Calculated properties

As on O's site in alpha-Al2O3 (space group R-3c) was studied in r²SCAN, where its on-site magnetic moment of As in the +4 charge state, integrated over the PAW sphere equals 0.40 Bohr magnetons.